Simulation summary

Al_Zr–V_O pair at the 180° (010) DW in polar o-phase ZrO2 (Pca2_1), Pbca-like wall with tetragonal mode reversed and polar layers in registry, q = +1, defect pair at (0, 0, 0) and (-0.25, -0.25, -0.25) in the nonpolar parent cell, 3-fold coordinated O site, one pair per 54 Å² of wall by HSE06 on r2SCAN+rVV10 geometries (remark: not checked against measurements; the defect partly reverses its neighbours; the defect changes its form as the wall passes; uncorrected for its images' field, which can attract the wall) => defect energy offset between the two domains, magnitude 0.365 eV